Computed values

Within HISS, V_O–H complex near the a-Al₂O₃/a-SiO₂ interface (2.1 Å into the amorphous Al2O3 from interface 1) (remark: one site in one model; a metastable level in HSE06; the passivant doesn't stay bonded at the defect; an unsure charge correction; its depth differs with its charge; the same calculation in HSE06 missed its lab check) is found to have an Et − Ev (+3/+2), a-Al₂O₃ of 4.36 eV.
Within HSE06 hybrid DFT, O_i near the a-Al₂O₃/a-In₃GaZn₂O₈ interface (5.6 Å into the amorphous Al2O3 from interface 1, bonded to 1 Al + 1 O at charge 0, bonded to 3 Al at charge -2) (remark: one site in one model; a metastable level; the defect moves or rebonds away from this site; its depth differs with its charge; this method missed its lab check) is found to have an Et − Ev (-1/-2), a-Al₂O₃ of 2.03 eV and a CTL (-1/-2) depth below the a-Al₂O₃ CBM of 3.41 eV.
Ga_i near the a-Al₂O₃/a-InGaZn₄O₇ interface (4.7 Å into the amorphous Al2O3 from interface 1, bonded to 5 O at charge +3, bonded to 1 Al + 2 O at charge +1) was studied in HSE06 hybrid DFT (remark: one site in one model; one charge is only metastable; not converged with the cell's size; this method missed its lab check), where its Et − Ev (+3/+1), a-Al₂O₃ equals 2.98 eV and its CTL (+3/+1) depth below the a-Al₂O₃ CBM equals 2.46 eV.
interstitial-type H defect near the interface of an orthorhombic Hf₀.₅Zr₀.₅O₂(100) layer on non-crystalline Al₂O₃ (1.4 Å into the amorphous Al2O3 from interface 1, bonded to 1 O at charge +1, bonded to 1 Hf + 1 Zr at charge -1) was studied in HSE06 hybrid DFT (remark: one site in one model; a metastable level; the H stays a proton, with its electrons on the stack's own atoms; its depth differs with its charge; this method missed its lab check), where its Et − Ev (0/-1), a-Al₂O₃ equals 2.96 eV and its CTL (0/-1) depth below the a-Al₂O₃ CBM equals 2.47 eV.
Within HSE06 hybrid DFT, H_i near the a-HfO₂/a-Al₂O₃ interface (1.0 Å into the amorphous Al2O3 from interface 1, bonded to 1 O at charge +1, bonded to 1 Al + 1 Hf at charge -1) (remark: one site in one model; a metastable level; the H stays a proton, with its electrons on the stack's own atoms; this method missed its lab check) is found to have an Et − Ev (0/-1), a-Al₂O₃ of 2.60 eV and a CTL (0/-1) depth below the a-Al₂O₃ CBM of 2.84 eV.